Calculated properties

PW91 predicts that CoPdCu (P-3m1) (-0.75% biaxial strain in the (0001) plane) has an average DOS within approximately ±0.2 eV of the Fermi level of 0.909 states/eV per atom, a spin polarization ratio near the Fermi energy of -60.57 % and a largest atomic spin magnetic moment of 1.762 μ_B.
LDA gives ErZnPb (F-43m) (+1.5% biaxial strain in the (001) plane) (remark: not the ground state) an average DOS within approximately ±0.2 eV of the Fermi level of 5.425 states/eV per atom, an average band velocity magnitude at EF of 0.362 10⁵ m/s, a spin polarization ratio near the Fermi energy of -95.69 % and a largest atomic spin magnetic moment of 2.291 μ_B.
r²SCAN+rVV10 gives Ge2Ga2Te5 (P-3m1) (+2% biaxial strain in the (0001) plane) (remark: doubtful) an average DOS within approximately ±0.2 eV of the Fermi level of 0.320 states/eV per atom and an E_strain of 6.146 meV per atom.
PW91 predicts that cubic perovskite BaNbO3 (Pm-3m) has an average DOS within approximately ±0.2 eV of the Fermi level of 0.250 states/eV per atom.
r2SCAN predicts that WNbIrPt (Pmm2) has an average DOS within approximately ±0.2 eV of the Fermi level of 0.656 states/eV per atom and an average band velocity magnitude at EF of 4.593 10⁵ m/s.
WC gives Cs2AgTlCl6 (P4/mmm) an average DOS within approximately ±0.2 eV of the Fermi level of 0.134 states/eV per atom.
LDA predicts that rutile VO2 (P42/mnm) (+2% uniaxial strain along [001], other dimensions held) has an average DOS within approximately ±0.2 eV of the Fermi level of 0.590 states/eV per atom, a spin polarization ratio near the Fermi energy of 62.11 %, a largest atomic spin magnetic moment of 0.874 μ_B, an E_strain of 3.780 meV per atom and a uniaxial normal stress (compression negative) of 7.546 GPa.
PBE+D3(BJ) predicts that sodium tetraiodoindate (P3m1) has an average DOS within approximately ±0.2 eV of the Fermi level of 0.555 states/eV per atom, a G_VRH of 2.80 GPa, an aggregate Young's modulus Y (VRH) of 8.05 GPa, a c11 of 24.79 GPa, a c12 of 20.72 GPa and a c13 of 18.27 GPa.